Simulation summary

Bi2Te2Se, two-dimensional structure; r2SCAN+D3(BJ) (remark: doubtful); ionization energy 6.17 eV
PbSnS2 (Amm2), (010) surface, 4.1 Å film; rVV10; ionization energy 5.19 eV
Ga3Te2Se, sheet; revPBE; ionization energy 5.03 eV
(100)-oriented Mg4CdS5 surface (I-4m2), film 4.0 angstroms in thickness; PBEsol; ionization energy 6.27 eV
PtSSe (C2/m), sheet, 3 layers; optB86b-vdW; ionization energy 5.32 eV
β-ZnP2 (P21/c), (001) surface, 3.7 Å film; HSE06@PBE; ionization energy 5.75 eV
(010)-oriented LaLuO3 surface (P2_1/m), film 7.5 angstroms in thickness; PBE; ionization energy 4.35 eV
(100)-oriented Si3GeSn2 surface (Imm2), 8.2 Å film with H-terminated surfaces; PW91; ionization energy 4.46 eV
(110)-oriented BC8 Si surface, 9.4 Å film with H-terminated surfaces; RPBE; ionization energy 4.47 eV
rock-salt BaSe (Fm-3m), (001) surface, 16.4 Å film; HSE06+D3(BJ); ionization energy 4.80 eV; vs experiment: BaSe (cubic, Fm-3m): ionisation energy = 4.7 eV (298 K, photoelectric threshold)
BiSb3Se6 (Cm), two-dimensional structure, layer count 2; LDA; ionization energy 5.62 eV
(11-20)-oriented CsRbI2 surface (R-3m), film 8.1 angstroms in thickness; revPBE; ionization energy 4.51 eV
(11-20)-oriented Ca3S2Se surface (P-6m2), film 8.0 angstroms in thickness; HSE06@PBE; ionization energy 5.24 eV
(11-20)-oriented YCuTe2 surface (P3m1), film 4.3 angstroms in thickness; LDA; ionization energy 5.10 eV
Si3H, two-dimensional structure, H → Br in the outermost H layer; r²SCAN; ionization energy 5.54 eV
(010)-oriented Al4PAs3 surface (Cm), film 4.0 angstroms in thickness; PBE; ionization energy 5.72 eV
HfZrO4, (010) slab, thickness: approx. 10 Å, indexing: ordered cell, substitution: S for outermost O; PBEsol; ionization energy 6.98 eV
(11-20)-oriented HgZnTe2 surface (R3m), film 8.9 angstroms in thickness; PBE+D3(BJ); ionization energy 5.01 eV
Hf2Zr2Se5S3, two-dimensional structure; HSE06; ionization energy 6.32 eV
(11-20)-oriented PbGe3 surface (P3m1), film 4.2 angstroms in thickness; r²SCAN; ionization energy 4.86 eV
SnF2 (P41212), (001) surface, 19.3 Å film; PBE; ionization energy 5.95 eV
(11-20)-oriented CdHgSSe surface (P3m1), film 8.4 angstroms in thickness; PBE; ionization energy 5.67 eV
(11-20)-oriented MgZnSe2 surface (R3m), film 8.3 angstroms in thickness; PBE; ionization energy 5.97 eV
(11-20)-oriented Si2CGe surface (P3m1), film 3.4 angstroms in thickness; PBE+D3(BJ); ionization energy 4.93 eV